* Sc6RhAl2 in P-62m: r2SCAN Bader volume averaged over Sc sites 14.1 Å³, Bader volume averaged over Rh sites 35.7 Å³, Bader volume averaged over Al sites 36.3 Å³
* C5H12N2O3 in P2/c: r2SCAN+rVV10 conduction-band density-of-states effective mass 4.2 m₀, N_C (300 K) 2.1e+20 per cm³, E_CB2 − E_CB1 0.04 eV, hole effective mass 4.5 m₀, m*_DOS,h 6.2 m₀, VB effective density of states at 300 K 3.9e+20 per cm³
* K3Sc3US8 in R-3m: r2SCAN+rVV10 size of the spin moment per uranium atom with spin-orbit interaction included 1.73 Bohr magnetons
* Hf2Ni4ZnAl in P-3m1: r2SCAN calculated E_g^SOC 0.00 eV
* C4H6O6 in P-1: r2SCAN+rVV10 C11 65.4 GPa, C12 28.3 GPa, C13 26.7 GPa, C22 39.1 GPa, C23 21.1 GPa, C33 50.7 GPa
* β-disodium disulfide: HSE06 calculated energy band gap 2.34 eV
* NaErW2O8 in I-4: r2SCAN shifted to the HSE06 gap refractive index in the long-wavelength limit 2.02, ε_inf 4.09, refractive index at a wavelength of 589 nm 2.06, long-wavelength refractive-index anisotropy 0.053, birefringence Δn at 589 nm 0.057, Abbe no. 36
* Nb3O in R-3c: r2SCAN mean net atomic charge of Nb from Bader analysis 0.47 e, mean net atomic charge of O from Bader analysis -1.40 e
* V9Ir in C2/m: r2SCAN mean net atomic charge of V from Bader analysis 0.26 e, mean net atomic charge of Ir from Bader analysis -2.32 e
* Cu2Au3Al2 in C2/m: r2SCAN interband part of Im ε(ω) at a photon energy of 3 eV 9.8, interband part of Im ε(ω) at a photon energy of 5 eV 5.5
* Ba2U2O7 in Imma: r2SCAN+U elastic shear modulus 53.5 GPa, Young's modulus 138 GPa, Poisson ratio 0.29, density 7.50 g cm⁻³, bulk modulus 111 GPa, A^U 0.24
* CaU2O6 in Immm: r2SCAN+U conduction-band density-of-states effective mass 2.1 m₀, N_C (300 K) 7.7e+19 per cm³, gap to the next-higher conduction band in the same spin channel 0.22 eV, hole effective mass 9.0 m₀, m*_DOS,h 15 m₀, VB effective density of states at 300 K 1.5e+21 per cm³